Within rev-vdW-DF2, the reaction (EtCp)* → cyclo[C(CHCH3)CHCHCHCH]* + H* on Ni/Si-terminated NiSi(010) (axes b < a < c) (remark: this method missed its lab check) is found to have a barrier height from the adsorbed reactant to the transition state of 0.74 eV.
Within optB88-vdW//rev-vdW-DF2, the dissociation step *HCOOH → *HCO + *OH on O/Ru(0001) with 5.9 O atoms per nm² already on the surface (simulation cell of 1.02 nm² in the surface plane) (remark: the same calculation in rev-vdW-DF2 missed its lab check on clean surfaces' barriers; the barrier may be too high, as the path starts above the reactants' lowest state) is found to have a barrier height from the adsorbed reactant to the transition state of 0.86 eV, a reverse reaction barrier with respect to separately adsorbed products of 0.71 eV and an ETS(covered) − ETS(clean), both relative to the gas phase of 0.42 eV.
Within r2SCAN+rVV10//rev-vdW-DF2, the reaction Ir(MeCp)(cod)* → Ir(cod)* + (MeCp)* on Ir(111) precovered with 7.4 O per nm² (1.61 nm² cell, cod: 1,5-cyclooctadiene) (remark: the same calculation in rev-vdW-DF2 missed its lab check on clean surfaces' barriers; includes a transfer of charge that depends on the cell, and is probably overstated; DFT didn't follow the whole path) is found to have a barrier height from the adsorbed reactant to the transition state of 1.48 eV.
the elementary step MoO2Br2* → MoO2Br* + Br* on H-covered Mo(321) with 10.8 preadsorbed H atoms per nm² (simulation cell of 1.11 nm² in the surface plane) was studied in optB88-vdW//rev-vdW-DF2 (remark: the same calculation in rev-vdW-DF2 missed its lab check on clean surfaces' barriers; it may split as it lands; a ligand has nearly left the adsorbed molecule; the layer rearranges into a higher form than its reference, and a lower one may exist), where its barrier height from the adsorbed reactant to the transition state equals 0.16 eV.
Within r2SCAN+rVV10//rev-vdW-DF2, AlH2I(a) → AlH2(a) + I(a) on the Al-terminated (100) face of NiAl (remark: the same calculation in rev-vdW-DF2 missed its lab check) is found to have a barrier height from the adsorbed reactant to the transition state of 0.12 eV and an apparent activation energy relative to the gas-phase reactant of -3.05 eV.
Within r2SCAN+rVV10//rev-vdW-DF2, the reaction Rh(acac)(cod)* → Rh(CH3C(O)CHC(CH2)O)(cod)* + H* on Rh(211) precovered with 11.2 H per nm² (1.78 nm² cell, acac: acetylacetonate, cod: 1,5-cyclooctadiene) (remark: the same calculation in rev-vdW-DF2 missed its lab check on clean surfaces' barriers; the slab's lower magnetic state isn't used) is found to have a barrier height from the adsorbed reactant to the transition state of 0.60 eV.
Within r2SCAN+rVV10//rev-vdW-DF2, the reaction Si2Cl6* → 2 SiCl3* on Si-terminated CoSi2(111) precovered with 16.1 Si per nm² (1.12 nm² cell) (remark: the same calculation in rev-vdW-DF2 missed its lab check on clean surfaces' barriers; a lower path, on which other bonds change too, may exist; only an estimate, as no saddle converged) is found to have a barrier height from the adsorbed reactant to the transition state of 1.57 eV and an apparent activation energy relative to the gas-phase reactant of 1.09 eV.
Within r2SCAN+rVV10//rev-vdW-DF2, the cleavage of CH2CCHNCH2* into CH2CCHNCH* and H* on the Al/Cu-terminated (101) surface of θ-phase CuAl2 (remark: the same calculation in rev-vdW-DF2 missed its lab check) is found to have a barrier height from the adsorbed reactant to the transition state of 1.09 eV and an apparent activation energy relative to the gas-phase reactant of -1.87 eV.